Computed values

We ran r2SCAN+rVV10 on CsMo3Te3 [P63/m] and found that its average surface energy γ_avg of the Wulff particle is 0.36 J/m2, its flatness of the Wulff polyhedron is 1, its elongation of the Wulff polyhedron is 3.24, its sphericity of the equilibrium crystal shape is 0.79 and its formation energy ΔE_f for a 5 nm crystallite is -0.509 eV atom⁻¹. When Be4MgSe5(132) surface [I-4, No. 82] is calculated with r2SCAN+rVV10, the surface energy σ is 0.7 J/m2. We ran DFT-r2SCAN on Cu9SrSi4(111) surface [I4/mcm, No. 140] and found that its surface energy σ is 1.5 J/m2. When HfSc3N [P-3m1, No. 164] is calculated with DFT-r2SCAN, the calculated electronic band gap is 0.0 eV. When H at an interstitial site (H_i) in Ga5O6N [P63mc, No. 186] is calculated with a hydrogen-like model (on r2SCAN+rVV10's band mass) (remark: a hydrogen-like estimate), the E_C − E_D of interstitial hydrogen (HSE06) is 0.05 eV and the depth of the deepest CTL from the closest band edge (HSE06 hybrid functional) is 0.05 eV. We ran DFT-r2SCAN on Pb4Au2Ca5 [Pbam, No. 55] and found that its volume per atom is 27 Å³/atom. We ran DFT-HSE06 on CaGeN2 [P3m1, No. 156] and found that its calculated min. direct gap is 1.05 eV, its calculated E_g (with SOC) is 1.05 eV, its volumetric mass density is 4.42 g/cc and its energy above the convex hull of competing phases is 381 meV/atom. When Pd7CuS8 [P2/m, No. 10] is calculated with DFT-r2SCAN, the bulk modulus K is 122 GPa. When As on Se's site in La6Zn2O6Te2Se3 [Imm2] is calculated with the study of a defect (r2SCAN, against HSE06's band edges, with one trapped carrier's self-interaction removed), the defect formation energy (DFE) with E_F at the center of the band gap, under defect-favoring growth conditions is 0.27 eV. We ran DFT-r2SCAN on PdRe4Ta2Ti3(115) surface [P4/mmm, No. 123] and found that its work function is 4.6 eV. When H at an interstitial site (H_i) in In3AsSe6 [P-1, No. 2] is calculated with the study of a defect (r2SCAN+rVV10, against HSE06's band edges), the defect formation energy (DFE) with E_F at the center of the band gap, under defect-favoring growth conditions is 1.07 eV. We ran r2SCAN, against HSE06's band edges on Zn incorporated on the Ga sublattice (ZnGa) in GaRbSi2S6 [P1, No. 1] and found that its donor ionization energy is 3.37 eV, its acceptor ionization energy is 0.98 eV, its ionization energy of the deepest defect level, measured from the nearer band edge is 0.98 eV, its defect luminescence band maximum is 2.88 eV and its classical energy barrier to non-radiative capture at the defect is 3.65 eV. When Ti21Y6C26 [Fm-3m, No. 225] is calculated with DFT-r2SCAN, the formation enthalpy is -0.7 eV atom⁻¹. When Al8Ir2Ni7Si2 [R-3m, No. 166] is calculated with DFT-r2SCAN, the formation enthalpy is -0.7 eV atom⁻¹. When AlFe3Ni4Cu8S16 [I-42m, No. 121] is calculated with DFT-r2SCAN, the volumetric mass density is 4.30 g/cc, the energy above the convex hull of competing phases is 22 meV/atom and the cohesive energy (E_coh) is 4.08 eV atom⁻¹. When Lu2BaTe4 [Pnma, No. 62] is calculated with the study of doping limits (r2SCAN, against HSE06's band edges), the p-type doping limit above the VBM is -0.61 eV and the n-type pinning energy below the CBM is -0.84 eV. We ran DFT-r2SCAN on In2Hf3B4 [P-3m1, No. 164] and found that its volume per atom is 14 Å³/atom. When ScSbO2 [R-3m] (element: Sb) is calculated with DFT-r2SCAN, the span of antimony-121 isomer shifts δ over all sites is 0.00 mm/s and the nuclear quadrupole coupling constant (NQCC) of ¹²¹Sb is 20.53 mm/s. When ZnHg3S4 [Cmcm, No. 63] is calculated with DFT-r2SCAN, the volume per atom is 25 Å³/atom. When Sn3TiO8 [Pmm2, No. 25] is calculated with DFT-r2SCAN, the formation enthalpy is -2.2 eV atom⁻¹. We ran r2SCAN+rVV10 on the (11-20) surface of CoSc2SbI2 [P3m1] (no spin) and found that its surface energy σ is 0.9 J/m2. We ran DFT-r2SCAN on V5Na3O14 [P31m, No. 157] and found that its net magnetization is 0.0 μB per atom. When Pt2Y4N [Fd-3m, No. 227] is calculated with DFT-PBEsol, the G is 53 GPa and the tensile modulus is 138 GPa. We ran r2SCANh on Zn15CaS16 [Pm, No. 6] and found that its net magnetization is 0.0 μB per atom. We ran DFT-r2SCAN on Ta4Zr3Ba8O24 [I4/mmm, No. 139] and found that its volume per atom is 15 Å³/atom. We ran DFT-HSE06 on GaSc3O6 [Ia-3, No. 206] and found that its calculated electronic band gap is 4.4 eV. When the (10-11) surface of Zr35N36 [P-6m2] is calculated with DFT-r2SCAN, the surface energy σ is 2.1 J/m2. We ran r2SCAN0 on Sr4MgZnPt6F36 [P-1] and found that its net magnetization is 0.0 μB per atom. We ran DFT-r2SCAN on TaGaBa2O6 [P-3m1, No. 164] and found that its bulk modulus K is 151 GPa. When KB4CN3(001) surface [Cmcm, No. 63] is calculated with DFT-r2SCAN, the surface energy σ is 0.4 J/m2. When HgSbTeF7 [P-1, No. 2] is calculated with r2SCAN+rVV10, the G is 8 GPa and the tensile modulus is 20 GPa. When Hf3Cd2O8 [C2/m, No. 12] is calculated with DFT-r2SCAN, the net magnetization is 0.0 μB per atom.